First-principles data

Crystal	System	Method	Remark	Result
a-HfO2 slab with 6.7 surface OH per nm²	reaction C6H6O3P* + H* → PhPO3H2 at a full inhibitor layer of phenylphosphonic acid (bound by PhPO3H2 + OH* → PC6H5O3* + H* + H2O; 3.3 per nm²), in-plane cell area 1.19 nm²	HSE06-D3(BJ)//r2SCAN+rVV10	r2SCAN+rVV10 missed its lab check on layers' densities and losses; one patch of a glass that a learned potential made	reaction energy (to the separated products) 4.53 eV
α-cristobalite SiO2(101) surface with a single-silanol density of 4.9 nm⁻²	reaction Ru(tmm)(CO)3 → Ru(tmm)(CO)2* + CO (Ru(tmm)(CO)3 = tricarbonyl(trimethylenemethane)ruthenium), supercell area 1.63 nm², p_gas = 10 Pa	transition-state theory on r2SCAN+rVV10	this method missed its lab check on sticking probabilities; a lower path may exist	log10 of the net rate per site in s⁻¹, ignoring competing reactions (150 °C) -13.9; log10 of the net rate per site in s⁻¹, ignoring competing reactions (250 °C) -11.3; log10 of the net rate per site in s⁻¹, ignoring competing reactions (350 °C) -9.4; log10 of the net rate per site in s⁻¹, ignoring competing reactions (450 °C) -8.1
O-precovered W(110) (θ = 0.5 ML, threefold hollows, 2×1 structure)	reaction MoOCl4 → MoOCl3* + Cl*, in-plane cell area 1.13 nm²	rev-vdW-DF2//r2SCAN+rVV10	r2SCAN+rVV10 missed its lab check on barriers; a structure isn't fully relaxed	transition-state energy (relative to the separated reactants) -2.43 eV
clean ruthenium (0001) surface	reaction [C5H14NSi]* + HfCp2Me2 → Me* + [C5H14NSi]Hf(C5H5)2Me* (HfCp2Me2 = bis(cyclopentadienyl)dimethylhafnium) at a full inhibitor layer of (dimethylamino)trimethylsilane (bound by SiMe3(NMe2) → SiC5H14N* + ½ H2; 1.9 per nm²), supercell area 1.57 nm², p_gas = 10 Pa	transition-state theory on rev-vdW-DF2//r2SCAN+rVV10	not checked against measurements; from a constrained structure, not a true saddle; the product can fall back, so it assumes a further step that takes 1 s; with estimated vibrations	log10 of the net rate per site in s⁻¹, ignoring competing reactions (150 °C) -16.9; log10 of the net rate per site in s⁻¹, ignoring competing reactions (250 °C) -16.5; log10 of the net rate per site in s⁻¹, ignoring competing reactions (350 °C) -16.2
bare TiN(100)	reaction [C4H7O]* + Mo(CO)6 → [C4H7O]Mo(CO)5* + CO at a full inhibitor layer of butanal (bound by butanal → C4H7O* + ½ H2; 5.6 per nm²), 1.78 nm² cell, gas at 10 Pa	transition-state theory on rev-vdW-DF2//r2SCAN+rVV10	not checked against measurements; an unconfirmed saddle; with estimated vibrations	Arrhenius activation energy of the reaction from the adsorbed state (250 °C) 2.81 eV; log10 of the rate constant of the reaction from the adsorbed state in s⁻¹ (250 °C) -16.4; log10 of the reverse rate constant in s⁻¹ (250 °C) 8.8; log10 of the reaction probability per collision (250 °C) -29.7
clean copper (111) surface	reaction [C2H3O2]* + HfI4 → I* + [C2H3O2]HfI3* at a full inhibitor layer of acetic acid (bound by AcOH → C2H3O2* + ½ H2; 6.7 per nm²), supercell area 1.48 nm², p_gas = 10 Pa	transition-state theory on r2SCAN+rVV10	not checked against measurements; a product has no bond to the surface, and might desorb; from a constrained structure, not a true saddle; the top may be a constrained point on the way into the layer; with estimated vibrations	log10 of the net rate per site in s⁻¹, ignoring competing reactions (150 °C) 0.5; log10 of the net rate per site in s⁻¹, ignoring competing reactions (250 °C) 0.1; log10 of the net rate per site in s⁻¹, ignoring competing reactions (350 °C) -0.4